DFT results

crystal; case; method; remark; result
gaseous Si2H3; name: disilenyl radical; ωB97M-V//ωB97X-D3(BJ); -; "Si 3p weight in the excess-electron MO of the relaxed anion 98 %; RMS orbital radius of the additional electron in the relaxed negative ion 2.0 Å"
gaseous SiF(OEt); name: ethoxofluorosilicon; ωB97M-V//ωB97X-D3(BJ); the ion is at best metastable; "Si 3p weight in the excess-electron MO of the relaxed anion 84 %; F 2p weight in the excess-electron MO of the relaxed anion 4 %; contribution from outside the free atoms' occupied shells to the extra electron's orbital in the optimised anion 7 %; RMS orbital radius of the additional electron in the relaxed negative ion 2.4 Å"
gaseous SiHMe; name: hydrido(methyl)silicon; ωB97M-V//ωB97X-D3(BJ); -; "Si 3p weight in the excess-electron MO of the relaxed anion 96 %; RMS orbital radius of the additional electron in the relaxed negative ion 2.1 Å"
gaseous SiH2(CF3); name: dihydrido(trifluoromethyl)silicon; ωB97M-V//ωB97X-D3(BJ); -; "Si 3p weight in the excess-electron MO of the relaxed anion 68 %; Si 3s weight in the excess-electron MO of the relaxed anion 20 %; H 1s weight in the excess-electron MO of the relaxed anion 6 %; RMS orbital radius of the additional electron in the relaxed negative ion 1.7 Å"
gaseous As(SiH3)3; name: tris(silyl)arsine; ωB97M-V//ωB97X-D3(BJ); -; "Si 3p weight in the excess-electron MO of the relaxed anion 38 %; As 4p weight in the excess-electron MO of the relaxed anion 34 %; Si 3s weight in the excess-electron MO of the relaxed anion 14 %; H 1s weight in the excess-electron MO of the relaxed anion 9 %; RMS orbital radius of the additional electron in the relaxed negative ion 2.5 Å"
gaseous SiHF2Br; name: bromodifluorosilane; ωB97M-V//ωB97X-D3(BJ); -; "Si 3p weight in the excess-electron MO of the relaxed anion 36 %; Si 3s weight in the excess-electron MO of the relaxed anion 24 %; Br 4p weight in the excess-electron MO of the relaxed anion 22 %; F 2p weight in the excess-electron MO of the relaxed anion 10 %; contribution from outside the free atoms' occupied shells to the extra electron's orbital in the optimised anion 5 %; RMS orbital radius of the additional electron in the relaxed negative ion 1.9 Å"
gaseous SiMe(OEt)2; name: diethoxo(methyl)silicon; ωB97M-V//ωB97X-D3(BJ); -; "Si 3p weight in the excess-electron MO of the relaxed anion 49 %; Si 3s weight in the excess-electron MO of the relaxed anion 24 %; C 2p weight in the excess-electron MO of the relaxed anion 9 %; O 2p weight in the excess-electron MO of the relaxed anion 8 %; H 1s weight in the excess-electron MO of the relaxed anion 4 %; RMS orbital radius of the additional electron in the relaxed negative ion 1.9 Å"
gaseous Si(iPr)3; name: triisopropylsilicon; ωB97M-V//ωB97X-D3(BJ); -; "Si 3p weight in the excess-electron MO of the relaxed anion 65 %; Si 3s weight in the excess-electron MO of the relaxed anion 17 %; C 2p weight in the excess-electron MO of the relaxed anion 9 %; H 1s weight in the excess-electron MO of the relaxed anion 4 %; RMS orbital radius of the additional electron in the relaxed negative ion 1.9 Å"
gaseous SiF2; name: silicon difluoride; ωB97M-V//ωB97X-D3(BJ); -; "Si 3p weight in the excess-electron MO of the relaxed anion 86 %; F 2p weight in the excess-electron MO of the relaxed anion 8 %; contribution from outside the free atoms' occupied shells to the extra electron's orbital in the optimised anion 6 %; RMS orbital radius of the additional electron in the relaxed negative ion 2.3 Å"
gaseous Si(nBu)F2; name: butyldifluorosilicon; ωB97M-V//ωB97X-D3(BJ); -; "Si 3p weight in the excess-electron MO of the relaxed anion 42 %; Si 3s weight in the excess-electron MO of the relaxed anion 25 %; C 2p weight in the excess-electron MO of the relaxed anion 12 %; F 2p weight in the excess-electron MO of the relaxed anion 10 %; contribution from outside the free atoms' occupied shells to the extra electron's orbital in the optimised anion 5 %; RMS orbital radius of the additional electron in the relaxed negative ion 1.8 Å"
gaseous Si(tBu)F2; name: (tert-butyl)difluorosilicon; ωB97M-V//ωB97X-D3(BJ); -; "Si 3p weight in the excess-electron MO of the relaxed anion 43 %; Si 3s weight in the excess-electron MO of the relaxed anion 22 %; C 2p weight in the excess-electron MO of the relaxed anion 15 %; F 2p weight in the excess-electron MO of the relaxed anion 9 %; contribution from outside the free atoms' occupied shells to the extra electron's orbital in the optimised anion 5 %; RMS orbital radius of the additional electron in the relaxed negative ion 1.9 Å"
gaseous SiH2ClI; name: chloroiodosilane; ωB97M-V//ωB97X-D3(BJ); -; "Si 3p weight in the excess-electron MO of the relaxed anion 40 %; I 5p weight in the excess-electron MO of the relaxed anion 24 %; Si 3s weight in the excess-electron MO of the relaxed anion 18 %; Cl 3p weight in the excess-electron MO of the relaxed anion 12 %; RMS orbital radius of the additional electron in the relaxed negative ion 2.2 Å"
gaseous SiH2I; name: iodosilyl radical; ωB97M-V//ωB97X-D3(BJ); -; "Si 3p weight in the excess-electron MO of the relaxed anion 54 %; Si 3s weight in the excess-electron MO of the relaxed anion 20 %; I 5p weight in the excess-electron MO of the relaxed anion 18 %; H 1s weight in the excess-electron MO of the relaxed anion 8 %; RMS orbital radius of the additional electron in the relaxed negative ion 2.0 Å"
gaseous SiMe(OH); name: hydroxo(methyl)silicon; ωB97M-V//ωB97X-D3(BJ); "more diffuse functions might bind the anion more; the ion is at best metastable"; "Si 3p weight in the excess-electron MO of the relaxed anion 84 %; O 2p weight in the excess-electron MO of the relaxed anion 7 %; contribution from outside the free atoms' occupied shells to the extra electron's orbital in the optimised anion 6 %; RMS orbital radius of the additional electron in the relaxed negative ion 2.3 Å"
gaseous Si(OMe); name: methoxosilicon; ωB97M-V//ωB97X-D3(BJ); -; "Si 3p weight in the excess-electron MO of the relaxed anion 89 %; O 2p weight in the excess-electron MO of the relaxed anion 7 %; RMS orbital radius of the additional electron in the relaxed negative ion 2.2 Å"